Computed values

According to ωB97M-V/C-PCM//B3LYP-D4, the reaction in which aqueous peracetic acid oxidizes the silicon–hydrogen bond of the Si(GeH$_{3}$)$_{2}$(OH)-H cluster model for SiGe (3 additional H2O treated explicitly, etchant at 1 mol dm⁻³, oxidation in one elementary step as an alternative to the lowest route found) (remark: this method missed its lab check; probably too high, as this functional overestimates saddles with a long O-O bond) has an activation free energy at 25 °C (largest rise from the reactants or any earlier minimum) of 131.5 kJ mol⁻¹.
At the r²SCAN on HSE06 geometries level, B on Si's site in α-quartz SiO2 (space group P3221) (charge +1, spin 1, about C2 symmetry, nucleus: Si with 4 O at 1.59 to 1.69 Å, 1.69 Å from the atom with the most spin, mean of 2 alike) (remark: a lower, rearranged state exists; HSE06, which gave the structure, may spread the hole too far; the isotropic part lacks core polarization) shows a Fermi-contact hyperfine coupling a for silicon-29 of 11.1 MHz and an axial spin-dipolar term b of the ²⁹Si A-tensor (A∥ = a$_{iso}$ + 2b) of -0.29 MHz.
According to HSE06 on r²SCAN geometries, the 36 In atoms in a-InGaO (In:Ga = 1:1) (defect-free, melt-quenched sample 2) (remark: such values missed their lab check, which had only other elements; a learned potential made the glass) has a ¹¹⁵In C_Q magnitude averaged over all sites of 230 MHz, a mean absolute ¹¹⁵In quadrupolar coupling constant C_Q over the 13 sites coordinated by 5 O atoms of 231 MHz and a mean absolute ¹¹⁵In quadrupolar coupling constant C_Q over the 23 sites coordinated by 6 O atoms of 230 MHz.
According to PBE0-D3(BJ)//ωB97X-D3(BJ), the gas-phase dissociative ionization e⁻ + RhCp(chd) → RhCp + chd⁺ + 2 e⁻ (chd: 1,3-cyclohexadiene) (remark: not checked against measurements) has a thermodynamic threshold energy at 0 K of 11.14 eV.